DFT results

F interstitial in low-density amorphous InGaZnO$_4$ (5.53 g/cm³) (net charge -1, twofold-coordinated fluoride, Ga–F = 2.00 Å, In–F = 2.20 Å) was studied in DFT-r2SCAN (remark: a learned potential made the glass), where its harmonic wavenumber of the highest localised defect vibration (host immobilised) equals 354 cm^-1 and its net atomic charge of that F from Bader analysis equals -0.81 e.